Calculated properties

Sn2AsSe (space group R-3m)
functional: r2SCAN
remark: without LO-TO splitting
ω_max(Γ): 148 cm⁻¹

scandium indium aluminum nitride Sc3InAlN5 (space group I4mm)
functional: PBEsol
remark: doubtful: the gap is so narrow that the bands may be inverted
hole conductivity effective mass (directional harmonic mean): 0.340 mₑ

WPt2Cu (space group P4/mmm), +1.5% biaxial strain in the (100) plane
functional: EAM (force field)
remark: without LO-TO splitting
ω_max(Γ): 193 cm⁻¹

TiV2SiC4 (space group P3m1)
functional: PET-OMAD-S (machine-learned potential)
remark: without LO-TO splitting
ω_max(Γ): 763 cm⁻¹

strontium silver oxide SrAgO2 (space group C2/m)
functional: r2SCAN
mean Ag–neighbor distance (2 nearest neighbors): 2.071 Å

PbIn2I5Cl (space group P1)
functional: r2SCAN
average electron effective mass: 1.15 mₑ

ordered Si0.5Sn0.5O2 (space group P21/c)
functional: HSE06
computed energy gap: 4.05 eV

Sc3Co intermetallic (space group P63/mmc), in the Sc3Sn lattice
functional: PBEsol+SOC
highest spin magnetic moment among all atomic sites: 0.880 Bohr magnetons
maximum absolute m_orb over all atomic sites: 0.089 Bohr magnetons